Calculated properties

CuAu-ordered Ga$_{0.5}$Al$_{0.5}$N, temperature: 300, grain: 20; r2SCAN meta-GGA; κ$_{L}$,c(300 K) from DFT (r2SCAN) + phonon BTE 118.52 W m⁻¹ K⁻¹
BaBiISr (R3m), temperature: 900, bands: hse06, carriers: electrons, doping: 19; r2SCAN's bands fitted to HSE06's (with spin-orbit coupling); energy gap E$_{g}$ of the band structure used, at the HSE06+SOC level 0.94 eV
CaLiSn (P$\bar{6}$m2), (10$\bar{1}$1) surface plane; r2SCAN meta-GGA; surface energy σ 0.74 J m-2
ordered W$_{0.5}$Mo$_{0.5}$O$_{3}$ (P$\bar{1}$); r2SCAN meta-GGA; computed band gap 1.97 eV
C$_{16}$H$_{20}$B$_{2}$N$_{2}$ (P2$_{1}$/c); the Bethe-Salpeter equation (on r2SCAN's bands); E$_{b}$^BSE (lowest singlet exciton) 0.816 eV; exciton singlet–triplet splitting 1363.3 meV; f$_{osc}$ (first bright exciton, optimal polarization) 7.2 per nm³; total oscillator strength of the lowest bright exciton 2.40 per nm³; splitting between the lowest singlet and the first non-dark singlet 0.000 meV; energy separation from S$_{1}$ to the first bright excitonic state 0.000 meV
B$_{2}$OsSc$_{2}$ (Cmmm); r2SCAN meta-GGA; crystallographic density D$_{x}$ 7.86 g/cm^3; energy above the lowest-energy combination of other phases 65 meV/atom; E$_{coh}$ 6.36 eV/atom; D(E$_{F}$) 0.37 per eV per atom
C$_{6}$NbTi$_{5}$ (C2/m); r2SCAN meta-GGA; formation energy per atom -0.95 eV/atom
Hg$_{2}$I$_{2}$Te (P2$_{1}$2$_{1}$2$_{1}$); r2SCAN+rVV10; K$_{0}$ 11 GPa